Calculated properties

HSE06 hybrid DFT predicts that S on O's site next to S on O's site in beta-Ga2O3 (C2/m) (charge +1, spin 1/2, on the O site with 3 Ga at a mean 1.91 Å and the O site with 3 Ga at a mean 1.91 Å, about Ci symmetry, nucleus: O with 3 Ga at 1.84 to 1.95 Å, 3.14 Å from the atom with the most spin, mean of 2 alike) (remark: this charge is never the stable one) has a local p-channel spin population (PAW-sphere projection) of 0.011 electrons.